- splitting of surface-bound HI into adsorbed hydrogen and iodine atoms on Mo(110): rev-vdW-DF2 (remark: the saddle is mainly another motion than the bond's breaking) length of the breaking I-H bond in the transition state 1.74 angstrom, ν$_{imag}$ of the transition state (magnitude, slab frozen) 69 cm⁻¹, Bader charge on the adsorbate in the transition state (net) -0.10 e, change in forward activation energy on including zero-point energy -0.02 eV
- reaction HI* → H* + I* on Mo/N-terminated β-Mo2N(001): rev-vdW-DF2 length of the breaking I-H bond in the transition state 1.84 angstrom, ν$_{imag}$ of the transition state (magnitude, slab frozen) 363 cm⁻¹, Bader charge on the adsorbate in the transition state (net) -0.20 e, change in forward activation energy on including zero-point energy -0.05 eV